Calculated properties

* gas-phase reaction InMe(NH2)2 → InMe(NH2) + NH2: a collision-limit estimate on ωB97M-V//PBE0-D3(BJ) (remark: not checked against measurements) log10 of an upper bound on the high-pressure rate constant in s⁻¹ at 200 °C -15.8, log10 of an upper bound on the high-pressure rate constant in s⁻¹ at 300 °C -9.8, log10 of an upper bound on the high-pressure rate constant in s⁻¹ at 400 °C -5.6
* amorphous InGaZnO_x (In/Ga/Zn molar ratio 3/2/1), 12 non-hydroxyl O atoms (those within 4 Å of the defect) at interstitial H (charge +1; as a hydroxyl; nearest metals Ga at 2.4 Å, In at 2.6 Å, Zn at 2.6 Å, Ga at 2.8 Å and In at 3.1 Å): r²SCAN (remark: not checked against measurements; a learned potential made the glass; without the cell's charged background, about 0.2 eV higher per unit of positive charge) average initial-state O 1s core-level binding energy shift relative to the same atoms in the defect-free structure 0.13 eV
* polar orthorhombic (Pca21) Hf0.5Zr0.5O2 with Sr on 3.12% of the cation sites and compensating vacancies on 1.56% of the O sites, stress-free, one quasi-random Zr16Hf15SrO63 cell, uniform polarization reversal with oxygen crossing the cation planes, through Pbcm: LDA (remark: the same calculation in r2SCAN+rVV10 missed its lab check; real films switch at far lower fields) intrinsic coercive field from the maximum slope of the switching path, forward 17.5 MV/cm, backward-switching intrinsic Ec, from the steepest gradient of the energy–polarization path 18.1 MV/cm
* gaseous TaCl4(NHtBu), name: (tert-butylamido)tetrachlorotantalum: r²SCAN-D4//ωB97X-D3(BJ) (remark: not checked against measurements) vertical ionisation energy (VIE) 9.38 eV, EA (vertical) 1.61 eV, EA_adiab 1.97 eV, vertical detachment energy (VDE) of the anion 2.29 eV
* m-ZrO2, N_i, charge +2, spin 1/2, about C1 symmetry, nucleus: Zr with 7 O at 2.03 to 2.28 Å, 2.96 Å from the atom with the most spin: HSE06 (remark: the isotropic part lacks core polarization) axial hyperfine parameter b of ⁹¹Zr (defined by A∥ = a + 2b) -1.89 MHz
* missing O atom near the interface of amorphous HfO2 with amorphous InGa3Zn2O8, 2.0 Å into the amorphous HfO2 from interface 2, total charge +2, reaction: H in the O vacancy + H on a nearby anion → the vacancy + H2: r²SCAN (remark: one path at one site in one model; the reactants have a lower arrangement; only H's modes are counted; not checked against measurements) ZPE correction to the forward barrier (H) -0.129 eV, ZPE(TS) − ZPE(initial state), D isotope -0.092 eV, ZPE correction to the reverse activation energy (H) -0.061 eV, zero-point contribution to the barrier of the back reaction with deuterium -0.043 eV, ZPE correction to the reaction energy (H) -0.069 eV, ZPE correction to ΔE_rxn with D in place of H -0.049 eV
* α-cristobalite SiO2(101) with 4.9 single silanols per nm², C atom (in CH4GaO; bonded to 3 H and Ga) of the adsorbed product of the step O-GaMe2* + H2O → O-GaMe(OH)* + CH4 (earlier: GaMe3 binds at O-H and loses Me as CH4), coverage 0.61 per nm²: r²SCAN ΔSCF on r²SCAN+rVV10 geometries (remark: not checked against measurements; the product may have lower forms) C 1s BE shift relative to C coordinated to 3 H and one Ga in trimethylgallium (TMG) vapor 0.43 eV, initial-state part of the C 1s shift (relative to C bonded to 3 H and Ga in gaseous GaMe3) 0.98 eV, final-state (screening) part of the C 1s shift (relative to C bonded to 3 H and Ga in gaseous GaMe3) -0.55 eV
* ZnGaInO4 [P2/m], Ag_Ga, Ga and Zn ordered in rows, charge 0, atom: O with 1 Ga at 1.95 Å, 1 Ag at 2.02 Å and 2 Zn at 2.06 Å, 2.0 Å from the defect: r²SCAN ΔSCF (remark: such values missed their lab check; less sure, as charge may have moved towards the hole) O 1s binding energy shift with respect to the corresponding site in the pristine bulk 0.32 eV, O 1s XPS chemical shift vs. the mean of all oxygen sites in the defect-free crystal 0.39 eV, screening contribution to the O 1s binding-energy shift with respect to the corresponding site in the pristine crystal -0.78 eV
* transition state for the gas-phase silylation reaction MoOCl4 + Si2Cl6 → MoO(SiCl3)Cl3 + SiCl4, reaction path with spin multiplicity 1: ωB97X-D3(BJ) r_Mo–Cl (breaking bond) 2.71 angstrom, Mayer bond order of the breaking Mo–Cl bond 0.43, r_Si–Si (bond being broken) 2.78 angstrom, Mayer bond order (MBO) of the Si–Si bond being broken 0.48, length of the developing molybdenum–silicon bond 3.26 angstrom, MBO(Mo···Si) for the bond being formed 0.23
* IrO2 adsorbed on the Ir(211) surface: r²SCAN+rVV10//rev-vdW-DF2 (remark: the same calculation in rev-vdW-DF2 missed its lab check on binding energies) harmonic-oscillator adsorption free energy at 10 Pa, 200 °C -4.58 eV, harmonic-oscillator adsorption free energy at 10 Pa, 300 °C -4.29 eV, harmonic-oscillator adsorption free energy at 10 Pa, 400 °C -4.00 eV
* neutral Si atom interacting with a neutral Pd atom in vacuum, pair energy minus the sum of the isolated-atom energies, lowest state found: scalar-relativistic ωB97M-V (remark: not checked against measurements) interaction energy at a separation of 0.2 Å 11494.7 eV, interaction energy at a separation of 0.25 Å 7050.4 eV, interaction energy at a separation of 0.3 Å 4648.5 eV, interaction energy at a separation of 0.35 Å 3240.9 eV, interaction energy at a separation of 0.4 Å 2297.2 eV, interaction energy at a separation of 0.45 Å 1643.3 eV
* CNH* → NH* + C* on Al-terminated RuAl(100): harmonic transition-state theory on r²SCAN+rVV10//rev-vdW-DF2 (remark: the same calculation in rev-vdW-DF2 missed its lab check on barriers) log10(kf/s⁻¹) at 200 °C 0.3, log10(kf/s⁻¹) at 300 °C 2.6, log10(kf/s⁻¹) at 400 °C 4.2, log10 of the reverse rate constant in s⁻¹ at 300 °C, per site at unit coverages 4.3
* La substituting for Zr paired with an O vacancy at the 180° domain wall on (010) in polar orthorhombic (Pca2₁) ZrO2, same tetragonal distortion in both domains, no polar-layer offset, q = +1, complex at nonpolar parent coordinates (0, 0, 0) and (0.25, -0.25, 0.25), 3-coordinate O site, 54 Å² of DW per complex, DW motion without O leaving its cation tetrahedron: HSE06 on r²SCAN+rVV10 geometries (remark: not checked against measurements) clean-wall barrier for an equal wall area 0.041 eV
* monoclinic HfO2 [P21/c], averaged over directions: HSE06 (partly with r²SCAN force constants) + Boltzmann transport (3- and 4-phonon and isotope scattering) (remark: not checked against measurements; the host's anharmonic force constants fit less well than usual) κph at T = 200 K 21.7 W/(m·K), κph at T = 300 K 13.1 W/(m·K), κph at T = 400 K 9.49 W/(m·K), κph at T = 600 K 6.31 W/(m·K) [expt.: thermal conductivity = 1.67 W/(m K) (monoclinic, 311 K)]
* the reaction Ta(C2H5)I4* + H* → TaI4* + C2H6* on Al-terminated Al3Ta(110): harmonic transition-state theory on rev-vdW-DF2 (remark: this method missed its lab check on barriers) log10 of the forward rate coefficient in s⁻¹ per surface site at 200 °C, for unit coverages of the reactants 4.6, log10 of the forward rate coefficient in s⁻¹ per surface site at 300 °C, for unit coverages of the reactants 6.0, log10 of the forward rate coefficient in s⁻¹ per surface site at 400 °C, for unit coverages of the reactants 7.1, log10 of the reverse rate constant in s⁻¹ at 300 °C, per site at unit coverages -9.1
* dissociation step cyclo[C(CH2CH3)(SiI3)CHCHCHCH]_ads → CpEt_ads + SiI3_ads on the NiSi(111) slab with Ni and Si in its terminating layer: harmonic transition-state theory on optB88-vdW//rev-vdW-DF2 (remark: the same calculation in rev-vdW-DF2 missed its lab check on barriers; the saddle is mainly another motion than the bond's breaking; further bonds break past the saddle) log10(kf/s⁻¹) at 200 °C 6.7, log10(kf/s⁻¹) at 300 °C 8.0, log10(kf/s⁻¹) at 400 °C 8.8, log10 of the reverse rate constant in s⁻¹ at 300 °C, per site at unit coverages -8.0, log10 of the reaction probability per gas-surface collision at 300 °C 0.0